compound; space group; functional; result
CaIn; I4/mmm; r2SCAN; "interband contribution to ε2 at 3 eV 8.3; interband contribution to ε2 at 5 eV 4.6"
LaHfNbO6; P-31c; r2SCAN; "theoretical smallest direct gap 4.30 eV; theoretical fundamental gap including spin–orbit effects 4.26 eV"
ordered Sr0.5Ca0.5Bi3; P4/mmm; r²SCAN+rVV10; "shear modulus 11.3 GPa; Young's modulus E 31.4 GPa; Poisson ratio (ν) 0.39; density ρ 9.28 g/cm^3; incompressibility K 49.6 GPa; universal anisotropy index (5G_V/GR + KV/KR − 6) 2.4"
Zr2Zn; Cmcm; r2SCAN; D(EF) 0.73 per eV per atom
HgP2; P21/c; r2SCAN; electronic band gap at the r2SCAN level without SOC 0.28 eV
BiPtScO6; P42nm; r2SCAN; "shear modulus 77.1 GPa; Young's modulus E 203 GPa; Poisson ratio (ν) 0.32; density ρ 8.21 g/cm^3; incompressibility K 185 GPa; universal anisotropy index (5G_V/GR + KV/KR − 6) 3.0"
Cs2Cu3TiF12; P21/c; r2SCAN; theoretical energy gap 1.5 eV
C24H20Br2N2O4; P-1; r²SCAN+rVV10; "K/G 1.83; P-wave velocity VP 3.32 km/s; transverse speed of sound 1.86 km/s; Debye velocity 2.07 km/s; Debye characteristic temperature 287 K; κL,min 0.84 W/m-K"
BeAs2; P21/c; r²SCAN shifted to the HSE06 gap; "n∞ 3.16; ion-clamped dielectric constant 9.99; index of refraction n for 589 nm light 3.50; birefringence in the long-wavelength limit 0.135; birefringence Δn at 589 nm 0.301; optical absorption edge at 1 μm⁻¹ (direct transitions only) 1.61 eV"
C3H7N9O; P21/c; r²SCAN+rVV10; "effective mass of electrons at an angle of 3° to the normal of the (100) plane 4.1 m_0; me* (3° from [001]) 23 m_0"
CsYCoS3; Cmcm; r²SCAN+rVV10; "average Bader charge of Cs 0.82 e; average Bader charge of Y 2.01 e; average Bader charge of Co 0.83 e; average Bader charge of S -1.22 e"
Sc6InS4; Cmcm; r2SCAN; "scandium 3d density of states at the Fermi energy per eV per scandium atom 0.82; indium 5s density of states at the Fermi energy per eV per indium atom 0.017; indium 5p density of states at the Fermi energy per eV per indium atom 0.23; sulfur 3p density of states at the Fermi energy per eV per sulfur atom 0.040"